First-principles data

amorphous InGaZnO4 (cooled at 270 K/ps), Zn atom (with a share of the trapped electrons; neighbours O at 1.85, 2.08 and 2.13 Å; nearest metal In at 2.53 Å; 4.87 Å from the defect) at interstitial H (charge -1; as a hydroxyl; nearest metals Zn at 2.1 Å, Ga at 2.3 Å, Ga at 2.5 Å, In at 2.9 Å and In at 3.2 Å)
functional: r2SCAN ΔSCF
remark: not checked against measurements; a learned potential made the glass; metals trap two of the electrons, and in HSE06 such forms are almost never as stable as charge +1; includes a lasting rearrangement of the glass; without the cell's charged background, about 0.2 eV higher per unit of positive charge
ΔE_B(Zn 2p) with respect to the pristine-film Zn average: 0.40 eV